Simulation summary

Formula & Space group & Functional & Result \\
\hline
SrCe$_{2}$PN$_{5}$ & I4/mcm & r2SCAN & field gradient Vzz (Sr) -5.22 ×10²¹ V/m²; field gradient's asymmetry (Sr) 0.00; quadrupole coupling size (Sr) 38.5 MHz; highest NQR line (Sr) 6.42 MHz; field gradient Vzz (P) -1.55 ×10²¹ V/m²; field gradient's asymmetry (P) 0.00 \\
C$_{5}$H$_{8}$O$_{5}$Zn & P2$_{1}$/c & r2SCAN+rVV10 & field gradient Vzz (Zn) 2.92 ×10²¹ V/m²; field gradient's asymmetry (Zn) 0.91; quadrupole coupling size (Zn) 8.62 MHz; highest NQR line (Zn) 2.31 MHz \\
Ca$_{3}$Ga$_{2}$Sb$_{4}$ & Pnnm & r2SCAN+rVV10 & field gradient Vzz (Ga) -2.13 ×10²¹ V/m²; field gradient's asymmetry (Ga) 0.88; quadrupole coupling size (Ga) 8.79 MHz; highest NQR line (Ga) 4.93 MHz \\
YCr$_{2}$O$_{6}$ & P$\bar{3}$1m & r2SCAN+U & field gradient Vzz (O) -1.05 ×10²¹ V/m²; field gradient's asymmetry (O) 0.04; quadrupole coupling size (O) 0.653 MHz; highest NQR line (O) 0.196 MHz \\
Sr2PtIrN2 & Pmmm & r2SCAN & field gradient Vzz (Sr) -4.23 ×10²¹ V/m²; field gradient's asymmetry (Sr) 0.26; quadrupole coupling size (Sr) 31.2 MHz; highest NQR line (Sr) 5.17 MHz \\
Ni$_{4}$GaGe & Pmc2$_{1}$ & r2SCAN & field gradient Vzz (Ga) 5.00 ×10²¹ V/m²; field gradient's asymmetry (Ga) 0.02; quadrupole coupling size (Ga) 20.7 MHz; highest NQR line (Ga) 10.3 MHz; field gradient Vzz (Ge) 7.22 ×10²¹ V/m²; field gradient's asymmetry (Ge) 0.10 \\
Ba$_{2}$CaYCo$_{8}$O$_{14}$ & P1 & r2SCAN+U & field gradient Vzz (Ca) -0.73 ×10²¹ V/m²; field gradient's asymmetry (Ca) 0.71; quadrupole coupling size (Ca) 0.721 MHz; highest NQR line (Ca) 0.146 MHz; field gradient Vzz (Y) -2.59 ×10²¹ V/m²; field gradient's asymmetry (Y) 0.93 \\
MnFeAl$_{2}$ & P4/mmm & r2SCAN & field gradient Vzz (Mn) 5.35 ×10²¹ V/m²; field gradient's asymmetry (Mn) 0.00; quadrupole coupling size (Mn) 42.7 MHz; highest NQR line (Mn) 12.8 MHz; field gradient Vzz (Fe) 2.38 ×10²¹ V/m²; field gradient's asymmetry (Fe) 0.00 \\